Simulation summary

Calculations on La4SbSe3 (Cmmm) with r2SCAN+rVV10 yield a cell volume per atom of 30 Å³/atom.